Simulation summary

Calculations on the Al–Al complex (Al_{Si}–Al_{Si}) in c-silicon (charge -1, spin 1/2, about D3d symmetry, nucleus: Si with 3 Si at 2.34 to 2.35 Å and 1 Al at 2.40 Å, 2.4 Å from the atom with the most spin, mean of 6 alike) with DD-PBE0 on HSE06 geometries (remark: the isotropic part lacks core polarization) yield a ²⁹Si Fermi contact term of -7.54 MHz and an anisotropic ²⁹Si hyperfine constant b (A∥ = a + 2b) of -2.84 MHz.
Calculations on interstitial Ti in 4H-SiC [P63mc] (4H polytype, charge +1, spin 3/2, about C3v symmetry, nucleus: Si with 4 C at 1.88 to 1.89 Å, 3.68 Å from the atom with the most spin, mean of 3 alike) with DD-PBE0 on HSE06 geometries (remark: the isotropic part lacks core polarization) yield a ²⁹Si Fermi contact term of -4.24 MHz and an anisotropic ²⁹Si hyperfine constant b (A∥ = a + 2b) of -0.42 MHz.
Calculations on the O–Al complex (O_{i}–Al_{Si}) in beta-silicon nitride (charge 0, spin 1/2, about C1 symmetry, nucleus: Si with 4 N at 1.71 to 1.81 Å, 2.67 Å from the atom with the most spin) with DD-PBE0 on HSE06 geometries (remark: the isotropic part lacks core polarization) yield a ²⁹Si Fermi contact term of -21.4 MHz and an anisotropic ²⁹Si hyperfine constant b (A∥ = a + 2b) of -2.74 MHz.